DFT results

## NaCsGeBr₆ (F4̄3m, No. 216)
DFT (PBEsol) results
remark: doubtful: the gap is so narrow that the bands may be inverted
effective mass of electrons: 0.28 mₑ